DFT results

ωB97M-V/SMD//B3LYP-D4 gives Si(OH)$_{3}$-Cl (solvent: water) (before reaction begins at the bond denoted by the dash) a Wiberg bond order between the central Si and the leaving Cl of 0.83, an intrinsic atomic orbital partial charge on the central silicon atom of 1.81 e, an IAO charge on the leaving Cl of -0.39 e, a HOMO energy of -11.477 eV and a LUMO energy (may be a diffuse state) of 0.549 eV. ωB97M-V/SMD//B3LYP-D4 predicts that the second transition state in the aqueous cleavage of the Si-Cl bond of Si(OSiH3)(OH)2-Cl (a cluster model of SiO2 with leftover Cl) by HF2⁻ (3 further explicit waters, etchant at 1 mol/L, associative path; at this point: Si-Cl breaks) has a Wiberg bond order between the central Si and the leaving Cl of 0.28, an intrinsic atomic orbital partial charge on the central silicon atom of 1.90 e and an IAO charge on the leaving Cl of -0.75 e. ωB97M-V/SMD//B3LYP-D4 predicts that the third transition state in the aqueous cleavage of the Si-Cl bond of SiCl2(OH)-Cl by water (3 further explicit waters, in pure water, associative path; at this point: Si-Cl breaks) has a Wiberg bond order between the central Si and the leaving Cl of 0.40, an intrinsic atomic orbital partial charge on the central silicon atom of 1.50 e and an IAO charge on the leaving Cl of -0.66 e. ωB97M-V/SMD//B3LYP-D4 predicts that the intermediate in the aqueous cleavage of the Si-Cl bond of Si(OSiH3)(OH)2-Cl (a cluster model of SiO2 with leftover Cl) by HF (3 further explicit waters, etchant at 1 mol/L, associative path; at this point: adduct) has a Wiberg bond order between the central Si and the leaving Cl of 0.45, an intrinsic atomic orbital partial charge on the central silicon atom of 1.84 e, an IAO charge on the leaving Cl of -0.61 e and a Wiberg bond order (WBO) of the new silicon–fluorine bond of 0.50. ωB97M-V/SMD//B3LYP-D4 gives the intermediate in the aqueous cleavage of the Si-Cl bond of Si(OSiH3)2(OH)-Cl (a cluster model of SiO2 with leftover Cl) by F⁻ (3 further explicit waters, etchant at 1 mol/L, associative path; at this point: adduct) a Wiberg bond order between the central Si and the leaving Cl of 0.41, an intrinsic atomic orbital partial charge on the central silicon atom of 1.85 e, an IAO charge on the leaving Cl of -0.62 e and a Wiberg bond order (WBO) of the new silicon–fluorine bond of 0.48. ωB97M-V/SMD//B3LYP-D4 predicts that the first intermediate in the aqueous cleavage of the Si-Cl bond of SiCl3-Cl by water (3 further explicit waters, in pure water, associative path; at this point: adduct) has a Wiberg bond order between the central Si and the leaving Cl of 0.80, an intrinsic atomic orbital partial charge on the central silicon atom of 1.24 e, an IAO charge on the leaving Cl of -0.37 e and a Wiberg bond order (WBO) of the new silicon–oxygen bond of 0.47. ωB97M-V/SMD//B3LYP-D4 gives the transition state in the aqueous cleavage of the Si-Cl bond of Si(OSiH3)3-Cl (a cluster model of SiO2 with leftover Cl) by water (3 further explicit waters, in pure water, direct path with no adduct; at this point: Si-O forms, Si-Cl breaks and 2 H transfers) a Wiberg bond order between the central Si and the leaving Cl of 0.68, an intrinsic atomic orbital partial charge on the central silicon atom of 1.77 e, an IAO charge on the leaving Cl of -0.43 e and a Wiberg bond index of the forming Si–O bond of 0.18. ωB97M-V/SMD//B3LYP-D4 gives the second transition state in the aqueous cleavage of the Si-Cl bond of SiH(SiH3)2-Cl (a cluster model of silicon after a halogen's etch) by water (helped by HF) (3 further explicit waters, etchant at 1 mol/L, associative path; at this point: Si-Cl breaks and 3 H transfers) a Wiberg bond order between the central Si and the leaving Cl of 0.23, an intrinsic atomic orbital partial charge on the central silicon atom of 0.57 e and an IAO charge on the leaving Cl of -0.68 e. ωB97M-V/SMD//B3LYP-D4 gives the intermediate in the aqueous cleavage of the Si-Cl bond of Si(OSiH3)2(OH)-Cl (a cluster model of SiO2 with leftover Cl) by water (helped by HF) (3 further explicit waters, etchant at 1 mol/L, associative path; at this point: adduct) a Wiberg bond order between the central Si and the leaving Cl of 0.53, an intrinsic atomic orbital partial charge on the central silicon atom of 1.79 e and an IAO charge on the leaving Cl of -0.56 e. ωB97M-V/SMD//B3LYP-D4 gives the transition state in the aqueous cleavage of the Si-Cl bond of Si(OH)3-Cl by water (helped by HF) (3 further explicit waters, etchant at 1 mol/L, direct path with no adduct; at this point: Si-O forms, Si-Cl breaks and 2 H transfers) a Wiberg bond order between the central Si and the leaving Cl of 0.75, an intrinsic atomic orbital partial charge on the central silicon atom of 1.77 e, an IAO charge on the leaving Cl of -0.44 e and a Wiberg bond index of the forming Si–O bond of 0.20. ωB97M-V/SMD//B3LYP-D4 predicts that the first transition state in the aqueous cleavage of the Si-Cl bond of SiCl2(OH)-Cl by acid hydrolysis with H3O⁺ (3 further explicit waters, etchant at 1 mol/L, associative path; at this point: Si-O forms) has a Wiberg bond order between the central Si and the leaving Cl of 0.77, an intrinsic atomic orbital partial charge on the central silicon atom of 1.39 e, an IAO charge on the leaving Cl of -0.40 e and a Wiberg bond index of the forming Si–O bond of 0.22. ωB97M-V/SMD//B3LYP-D4 predicts that the second intermediate in the aqueous cleavage of the Si-Cl bond of SiCl2(OH)-Cl by water (helped by HF) (3 further explicit waters, etchant at 1 mol/L, associative path; at this point: adduct) has a Wiberg bond order between the central Si and the leaving Cl of 0.67, an intrinsic atomic orbital partial charge on the central silicon atom of 1.49 e and an IAO charge on the leaving Cl of -0.48 e. ωB97M-V/SMD//B3LYP-D4 predicts that the first transition state in the aqueous cleavage of the Si-Cl bond of Si(OSiH3)2(OH)-Cl (a cluster model of SiO2 with leftover Cl) by HF (3 further explicit waters, etchant at 1 mol/L, associative path; at this point: Si-F forms and 2 H transfers) has a Wiberg bond order between the central Si and the leaving Cl of 0.73, an intrinsic atomic orbital partial charge on the central silicon atom of 1.77 e, an IAO charge on the leaving Cl of -0.44 e and a Wiberg bond index of the forming Si–F bond of 0.19.